Computed values

Formula, System, Theory, Remark, Lower limit of log10 of the uptake rate on Ru(0001) over that on hydroxylated cristobalite (150 °C), Lower limit of log10 of the uptake rate on Ru(0001) over that on hydroxylated cristobalite (250 °C), Lower limit of log10 of the uptake rate on Ru(0001) over that on hydroxylated cristobalite (350 °C), Upper limit of log10 of the uptake rate on Ru(0001) over that on hydroxylated cristobalite (150 °C), Upper limit of log10 of the uptake rate on Ru(0001) over that on hydroxylated cristobalite (250 °C), Upper limit of log10 of the uptake rate on Ru(0001) over that on hydroxylated cristobalite (350 °C)
bare Ru(0001) versus α-cristobalite SiO2(101) with 4.9 single silanols per nm², "initial uptake of RuO4 with no inhibitor, precursor partial pressure 10 Pa", transition-state theory on optB88-vdW//r²SCAN+rVV10 (no better than guessing on published processes), "r2SCAN+rVV10 missed its lab check on sticking probabilities; first steps on ideal surfaces, not a film's selectivity; the limits are for a further step that takes 1 s or no time; this approach missed its lab check on selectivity; uptake on Ru(0001) may be too high", 12.8, 11.0, 9.7, 23.3, 22.0, 21.1